Calculated properties

Compound & Space group & System & Functional & Local moment on the solute [μB] & Change in the total moment from the defect [μB] \\
\hline
nickel (Ni) & - & (Zn$_\text{Ni}$–Vac$_\text{Ni}$) defect complex, lowest-energy state along the hop path & DFT (PBEsol) & -0.1 & -2.1 \\
hcp Co & P63/mmc & Re on Co's site next to a vacancy of Co, in the lowest form on its migration path & RPBE & -0.4 & -4.9 \\